Ti5Si3 (pentatitanium trisilicide) (P63/mcm, no. 193), magnesium atom occupying a titanium lattice site, lowest-energy inequivalent site
functional: PBEsol on r²SCAN geometries
remark: not checked against measurements
Mg impurity formation energy, referenced to bulk Mg and bulk Ti: 1.43 eV

RuTi (Pm-3m, no. 221), C bound to the Ru vacancy, C coordinated by 1 Ru and 4 Ti, vacancy formation energy included, C from CH4 releasing H2, removed Ru referenced to elemental Ru
functional: r²SCAN+rVV10 on rescaled r²SCAN geometries
remark: not checked against measurements
dissolution energy neglecting zero-point vibrations: 4.68 eV
E_sol incl. r2SCAN ZPE: 4.12 eV